Simulation summary

H-covered AlN(0001), reaction NH3(g) + H* → NH2* + H2(g) (exchange with a surface group; the molecule's H atom bonds to the surface group's H atom, and the rest of the molecule stays on the surface) at a surface Al atom, H on three top atoms in four, 1.00 nm² cell; rev-vdW-DF2//r2SCAN+rVV10 (remark: not checked against measurements); adsorption energy before reaction (negative if bound): -2.52 eV; reaction energy from separated reactants to separated products: -1.46 eV; E(adsorbed products) − E(separated reactants), before desorption: -1.77 eV; desorption energy E_des (gaseous product): 0.31 eV
Mo(110) surface, no adsorbates or surface termination groups, reaction SiH4 → SiH3* + H* (dissociative adsorption), 1.12 nm² surface cell; r2SCAN+rVV10 (remark: not checked against measurements); adsorption energy before reaction (negative if bound): -2.78 eV; overall reaction energy, from the separated reactants to the product: -3.16 eV; E_rxn at the most stable site found (product vs. separated reactants): -3.23 eV
hydrogen-covered silicon (001)-2×1 surface containing nonrebonded SB steps, reaction SiHCl3(g) + H* → SiHCl2* + HCl(g) (exchange with a surface group; the two bonds swap partners) at a surface Si atom at a step's edge, 4.73 nm² surface cell; RPBE//r2SCAN+rVV10 (remark: not checked against measurements); adsorption energy before reaction (negative if bound): 0.23 eV; reaction energy from separated reactants to separated products: 1.37 eV; E(adsorbed products) − E(separated reactants), before desorption: 1.45 eV; desorption energy E_des (gaseous product): -0.07 eV
α-cristobalite SiO2(101) with 4.9 single silanols per nm², reaction O-H* + NbCl5 → O-NbCl4* + HCl (first ligand exchange), 1.63 nm² cell; rev-vdW-DF2//r2SCAN+rVV10 (remark: not checked against measurements); reactant adsorption energy (negative if bound): -0.93 eV; reaction energy from separated reactants to separated products: -0.43 eV; reaction energy from separated reactants to separated products at the most favorable site found: -0.44 eV; energy of reaction with all products still adsorbed, relative to the isolated reactants: -0.85 eV; desorption energy of the gaseous byproduct: 0.42 eV